DFT results

GGA-PBEsol predicts that the (0 1 0) facet of Zr3S (Cmcm, no. 63) (5.0 Å thick film) has a surface energy of 1.85 J/m2.

PET-OMAD-S (machine-learned potential) gives the (0001) facet of Mg4Cu2Zn (R-3m, no. 166) (7.0 Å thick film) a surface energy of 0.82 J/m2.

LDA predicts that the (1 1 0) facet of AgAu3Sn (C2/c, no. 15) (9.1 Å thick film) (remark: doubtful: it includes the strain energy of another functional's geometry) has a surface energy of 0.93 J/m2.

r²SCAN predicts that the (1 0 0) facet of Ti2Al3 (I4/mmm, no. 139) (7.0 Å thick film) has a surface energy of 1.66 J/m2.

PET-OMat-S (machine-learned potential) gives the (1 0 0) facet of GdFe2B2 (I4/mmm, no. 139) (7.2 Å thick film) a surface energy of 2.29 J/m2.

HSE predicts that the (1 0 0) facet of MgInAl (P4/nmm, no. 129) (7.7 Å thick film) (remark: doubtful: it includes the strain energy of another functional's geometry) has a surface energy of 0.64 J/m2.

PET-MAD-S 1.6 (machine-learned potential) gives the (1 0 0) facet of Ca2Pt2Pd2P3 (I-4m2, no. 119) (8.2 Å thick film) a surface energy of 1.30 J/m2.

HSE predicts that the (1 0 0) facet of Al3P2Sb (Imm2, no. 44) (12.1 Å thick film) has a surface energy of 0.76 J/m2.

SCAN gives the (111) surface of Mg2C (Fm-3m) (9.4 Å film) (remark: doubtful: it includes the strain energy of another functional's geometry) a surface energy of 1.00 J/m2.

SevenNet-0 (machine-learned potential) gives the (0 1 0) facet of WPt3Ni (C2/c, no. 15) (13.7 Å thick film) a surface energy of 1.76 J/m2.

r2SCAN+D4 predicts that the (0 1 0) facet of barium trisulfide (Aea2, no. 41) (8.6 Å thick film) has a surface energy of 0.34 J/m2.

r²SCAN gives the (100) surface of AuIn8 (I4/mmm) (19.6 Å film) (remark: doubtful: the cells may differ in a second way, such as a distortion that only some of them made, so their differences needn't come from the stated change) a surface energy of 0.36 J/m2.

GGA-PBEsol gives the (0001) facet of WNi3 (P6_3/mmc, no. 194) (8.4 Å thick film) a surface energy of 2.51 J/m2.

GGA-PBEsol predicts that the (1 0 1) facet of Co2Fe (I4/mcm, no. 140) (8.6 Å thick film) has a surface energy of 2.08 J/m2.

PET-OMat-S (machine-learned potential) predicts that the (0001) facet of Ba3SrPt3 (R-3, no. 148) (12.0 Å thick film) has a surface energy of 0.29 J/m2.

HISS+SOC predicts that the (0 0 1) facet of barium titanium oxide (C2/m, no. 12) (18.1 Å thick film) (remark: doubtful: it includes the strain energy of another functional's geometry) has a surface energy of 0.70 J/m2.

PBEsol+D3(BJ)-ATM+SOC predicts that the (1 0 0) facet of UMoC2 (Pnma, no. 62) (11.2 Å thick film) (remark: doubtful: it includes the strain energy of another functional's geometry) has a surface energy of 4.25 J/m2.

optB88-vdW gives the (1 0 1) facet of Y2Sc4Sn3O2 (I4/mmm, no. 139) (8.5 Å thick film) (remark: doubtful: it includes the strain energy of another functional's geometry) a surface energy of 1.32 J/m2.

GGA-PBEsol gives the (0 0 1) facet of Pt6Ni5P (Immm, no. 71) (17.2 Å thick film) a surface energy of 2.26 J/m2.

GGA-PBEsol gives the (110) surface of La4AgIn (P4/mmm) (8.3 Å film) a surface energy of 0.83 J/m2.

PET-OMat-S+D3(BJ) (machine-learned potential) gives the (1 1 0) facet of zircon-type holmium vanadate (10.0 Å thick film) a surface energy of 1.00 J/m2.

HISS gives the (11-20) facet of RuTlTeO6 (P312, no. 149) (10.5 Å thick film) (remark: doubtful: it includes the strain energy of another functional's geometry) a surface energy of 1.15 J/m2.

r²SCAN gives the (0 1 0) facet of iron thiochromite (C2/m, no. 12) (4.7 Å thick film) (remark: doubtful: the reference from which the result counts may be unsound) a surface energy of 0.21 J/m2.

r2SCAN+SOC predicts that the (1 0 1) facet of Ir3Ga2Al (P4/mmm, no. 123) (8.6 Å thick film) (remark: doubtful: it includes the strain energy of another functional's geometry) has a surface energy of 2.17 J/m2.

r²SCAN gives the (0 0 1) facet of MnFe3Ni2 (C2/m, no. 12) (15.6 Å thick film) (remark: doubtful: it includes the strain energy of another functional's geometry) a surface energy of 1.88 J/m2.

EAM (force field) predicts that the (1 1 0) facet of Ag3Al5 (P4/mmm, no. 123) (4.0 Å thick film) has a surface energy of 1.01 J/m2.

GGA-PBEsol gives the (100) surface of NaH3ZnO3 (P42bc) (10.7 Å film) a surface energy of 0.50 J/m2.

r2SCAN+rVV10 predicts that the (001) surface of MgZrSb (P4/nmm) (14.7 Å film) has a surface energy of 0.77 J/m2.

BLYP gives the (0 0 1) facet of sodium hydrogen fluoride (Pnnm, no. 58) (8.6 Å thick film) (remark: doubtful: it includes the strain energy of another functional's geometry) a surface energy of 0.26 J/m2.

HSE predicts that the (10-11) surface of Co2ZnSn4 (R-3m) (10.8 Å film) (remark: doubtful: it includes the strain energy of another functional's geometry) has a surface energy of 0.99 J/m2.

r²SCAN gives the (010) surface of Sr2Ag2ZrS5 (C2/m) (5.8 Å film) a surface energy of 0.86 J/m2.

PBEsol+D3 predicts that the (10-11) facet of MgZn2N2 (P-3m1, no. 164) (12.8 Å thick film) (remark: doubtful: it includes the strain energy of another functional's geometry) has a surface energy of 1.81 J/m2.